First-principles data

vdW-DF2 gives CaNb2Ir2 (I4/mmm, #139) a density of states within about 0.4 eV of the Fermi level of 0.605 states/eV per atom.
DFT-r2SCAN gives Ta11Ru (Immm, #71) a density of states within about 0.4 eV of the Fermi level of 1.007 states/eV per atom.